DFT results

NaKSe [#189] | r2SCAN+rVV10 | density 2.84 g/cm³ | energy above competing phases 32 meV/atom | cohesive energy 2.87 eV/atom
CrFeLiO4 [#31] | r2SCAN+U | density 4.35 g/cm³ | energy above competing phases 87 meV/atom | states at Fermi level 0.22 per eV per atom